DFT results

Crystal	Symmetry	System	Functional	Remark	Result
(101) W₄Rh₅Zn surface	P4/mmm	slab thickness = 10.9 Å	HSEsol	-	calculated band gap 0.00 eV
ordered Sn₀.₂₅Ge₀.₇₅Se₀.₂₅S₀.₂₅Te₀.₅	Pm	-	PET-OMat-S (machine-learned potential)	-	volume 27.7 Å³ per atom
Mg₂PdZn₅	I4/mmm	-	HSE06	-	density of states within about 0.4 eV of the Fermi level 0.265 states/eV per atom
strontium tungstate	C2/c	point defect Ga_W, 1 out of 4	r²SCAN+rVV10	-	net spin moment of the cell 3 μB; largest spin moment on one atom 0.732 μB
MnZnCr4S8	I-4m2	-	LDA	-	largest spin moment on one atom 4.384 μB
YScTi₂O₇	C2	point defect N_O (site 3 of 4), N doping level: 14.3%	r2SCAN	-	net spin moment of the cell 1 μB
TaNb2N3	P-3m1	neutral N vacancy (site 2 of 4), 48-atom cell	r2SCAN	-	density of states within about 0.4 eV of the Fermi level 0.221 states/eV per atom
Ca2Al3Se6	C2/m	-	LDA	-	formation energy -1.17 eV per atom
Ti₂CrIr	Fm3̄m	vanadium incorporated on the Cr sublattice, V doping level: 12.5%	r²SCAN+rVV10	-	density of states within about 0.4 eV of the Fermi level 0.617 states/eV per atom; spin polarisation near the Fermi level -72.67 %; net spin moment of the cell 7.684 μB; largest spin moment on one atom 2.152 μB
PoSbBr	P3m1	-	HSE06+D3(BJ)	-	calculated smallest direct gap 0.661 eV
(100) Si₂CSn surface	Fmm2	slab thickness = 12.8 Å	PET-OMat-S (machine-learned potential)	-	surface energy 0.93 J/m²
YSc₄Ir₅	P4/mmm	-	r2SCAN	-	lattice constant a 3.255 Å; lattice constant c 16.26 Å
KAgC2	P4/mmm	(110) surface, 6.0 Å film	PBEsol	-	surface energy 0.15 J/m²
Sr2Ir3AgSn4	P-4m2	Cu substituting for Ag, 1 in 4	BEEF-vdW	doubtful: it includes the strain energy of another functional's geometry	substitution energy -0.16 eV
Sc5Pd4Al	P4/mmm	-	MACE-MPA-0 (machine-learned potential)	-	volume 18.4 Å³ per atom
(101̄0) La₃Pd₂CuAl₃ surface	P6̄2m	slab thickness = 12.5 Å	MACE-MPA-0 (machine-learned potential)	-	surface energy 0.94 J/m²